Computed values

We ran r2SCAN meta-GGA on Al4Gd4O11 (space group Pm) and found that its spontaneous polarisation is 0.4 μC/cm², its switching barrier upper bound is 35.9 meV/atom, its polar well depth upper bound is 35.9 meV/atom and its non-polar reference's energy above the crystal is 35.9 meV/atom.

When Ba2MgP2 (space group Cmc21) is calculated with r²SCAN+rVV10, the mean on site force constant (Ba) is 74 N/m, the mean on site force constant (Mg) is 76 N/m and the mean on site force constant (P) is 84 N/m.

We ran r2SCAN meta-GGA on BaLaMnN4 (space group P21/m) and found that its strongest infrared line is 811 cm-1, its strongest infrared line's intensity is 1346 km/mol, its total infrared intensity is 5567 km/mol and its highest polar longitudinal frequency is 904 cm-1.

As measured, La(OH)3 (P63/m) has a refractive index of 1.76 (at 589 nm). We ran r2SCAN meta-GGA on hexagonal La(OH)3 (space group P63/m) and found that its electronic permittivity is 3.17, its refractive index is 1.78, its birefringence is 0.061, its reflectance below the gap is 0.079, its electronic polarisability is 7.15 Å³ per formula unit and its highest polar longitudinal frequency is 3799 cm-1.